Computed values

With r2SCAN+rVV10//rev-vdW-DF2, we obtain for the dissociation of adsorbed CH3CH(CH3)OH into adsorbed CH3CH(CH2)OH and H on CH2CHCH2-precovered Rh(111) (3.0 CH2CHCH2 per nm²) (cell cross-section 1.01 nm^2) (remark: the same calculation in rev-vdW-DF2 missed its lab check on clean surfaces' barriers; the slab's lower magnetic state isn't used; it binds differently on the clean surface) a coverage-induced shift of the transition-state energy from its clean-surface value, both relative to the gas phase of 0.39 eV.
Calculations on the reactant complex of the gas-phase silylation RuF5 + SiH2Cl2 → Ru(SiHCl2)F4 + HF (quartet) with ωB97X-D3(BJ) yield a ΔS with respect to the free reactants at 298 K and 1 bar of -158.2 J/(mol K), a Ru–Cl distance for the extra bond between the two reactants of 2.48 Å, an order of the additional ruthenium-chlorine bond between the two reacting species from Mayer analysis of 0.55, a Hirshfeld fragment charge (first reactant) of -0.22 e and a net unpaired spin population on the atoms from the first reactant of 3.00.
Calculations on an intermediate of the gas-phase ligand exchange Mo(CH2CHCH2)Cp(CO)2 + TiCl4 → MoCpCl(CO)2 + Ti(CH2CHCH2)Cl3 (S = 0, new bonds formed and old bonds not yet broken) with PW6B95-D3(BJ)//ωB97X-D3(BJ) (remark: not checked against measurements) yield a H − H(separated reactants) at 298 K of 50.8 kJ/mol.
With PBEsol ΔSCF on r2SCAN+rVV10 geometries, we obtain for a surface Hf atom (bonded to 6 O, and to Cl of the adsorbate; 3.1 Å below the adsorbate-free surface's top heavy atom) beside intact adsorbed SnCl4 on amorphous HfO2 with 6.7 OH groups/nm² (adsorbed at an areal density of 0.84/nm²) (remark: its lab check passed, but had no case like this; one small patch, and a learned potential made the glass; its calibration, in a metal, may not carry over; less sure for a transition metal in a compound) a Hf 4f7/2 core-level binding energy (CLBE, from the surface's pre-adsorption vacuum level, aligned to one measured peak) of 20.69 eV.